[r2SCAN+rVV10] Hf2HS (P4/nmm): magnetization M = 0.0 μB/atom
[r2SCAN+U] KCo2O4 (Pmmn): D_calc = 4.27 g/cm^3
[r2SCAN+rVV10] K2VSbSe2S3 (P21/m): D_calc = 3.25 g/cm^3, decomposition energy (negative if stable) = 38 meV per atom, cohesive energy Ec = 3.67 eV per atom
[r2SCAN meta-GGA] SiCl2 (Pnma): electronic contribution to the dielectric constant from r2SCAN = 3.23
[r2SCAN+rVV10] Cd3I5 (C2/m): bulk modulus K = 16 GPa
[r2SCAN meta-GGA] Li6Sn8SbBr24 (C2/c), (100) surface: surface energy σ = 0.0 J/m2
[r2SCAN meta-GGA] pyrite-type PtAs2: D_calc = 10.56 g/cm^3, decomposition energy (negative if stable) = -327 meV per atom, cohesive energy Ec = 4.39 eV per atom; vs experimental value: density = 10.58 g/cm³ (pyrite)
[r2SCAN+rVV10] Rb2CuNbTe4 (C2), neutral copper-site vacancy (V_Cu): M_tot(with vacancy) − M_tot(pristine) = 0.00 μB
[r2SCAN meta-GGA] KAuC (Cmcm): D_calc = 5.57 g/cm^3, decomposition energy (negative if stable) = 42 meV per atom, cohesive energy Ec = 4.16 eV per atom, Fermi-level density of states = 0.18 per eV per atom
[HSE06 hybrid DFT] AuSeO3 (P-1): computed energy band gap = 2.2 eV
[r2SCAN meta-GGA] W8C7 (P-6m2): bulk modulus K = 372 GPa
[r2SCAN meta-GGA] Mn3N4 (Pnma), (100) surface: surface energy σ = 1.6 J/m2
[r2SCAN meta-GGA] BaSr3Te2Se2 (R-3m), (11-20) surface: surface energy σ = 0.5 J/m2
[r2SCAN meta-GGA] Mo3Si5B (Cmcm): average volume per atom = 13 Å³ per atom
[HSE06 hybrid DFT] Co2Te3O12 (Cmm2): computed smallest valence-to-conduction band separation at the same k-point = 1.72 eV
[r2SCAN+D4] BiAsO4 (P21/m): E_f = -1.5 eV per atom; vs experimental value: BiAsO4 (phase not stated): formation enthalpy = -1.3736 eV/atom (298.15 K)
[r2SCAN meta-GGA] GaZr2O4(AsO4) (I-4): elastic shear modulus = 91 GPa, tensile modulus = 239 GPa
[r2SCAN+rVV10] YAgTe2 (P-421m): average volume per atom = 29 Å³ per atom
[HSE06 hybrid DFT] Si2O3Cl2 (R-3): computed smallest valence-to-conduction band separation at the same k-point = 7.32 eV
[r2SCAN meta-GGA] W4Co4B3C (Pm): E_f = -0.2 eV per atom
[r2SCAN meta-GGA] Al4SiO8 (C2/m), neutral oxygen-site vacancy (V_O): M_tot(with vacancy) − M_tot(pristine) = 0.00 μB
[r2SCAN meta-GGA] AlTi6O3 (P63/mmc), (0001) surface: vacuum work function = 4.5 eV
[r2SCAN meta-GGA] MnGa15As15Se (Cm): max. atomic moment = 4.10 μB, net magnetization = 0.00 T, energy of the lowest non-ferromagnetic order relative to the ferromagnetic state = -2 meV per magnetic atom
[r2SCAN+rVV10] brucite Mg(OH)2 (P-3m1): computed energy band gap = 5.2 eV
[HSE06+D3] Ca2SnTe3 (P-3m1): magnetization M = 0.0 μB/atom
[r2SCAN+rVV10] Mg(BF4)F (C2/c): elastic shear modulus = 27 GPa, tensile modulus = 66 GPa
[HSE06+D3] AlGeSe (P-3m1): E_f = -0.5 eV per atom
[r2SCAN meta-GGA] Ti6PbC5 (P63/mmc), (0001) surface: surface energy σ = 1.2 J/m2
[HSE06 hybrid DFT] Pd4S (P-421c): computed energy band gap = 0.0 eV
[r2SCAN meta-GGA] NaWO3 (Im-3): elastic shear modulus = 95 GPa, tensile modulus = 238 GPa
[r2SCAN meta-GGA] BeAl2SiC3 (R3m): average volume per atom = 10 Å³ per atom
[r2SCAN+rVV10] Sc4RuCl6 (Pbam): D_calc = 2.98 g/cm^3, decomposition energy (negative if stable) = 41 meV per atom, cohesive energy Ec = 4.82 eV per atom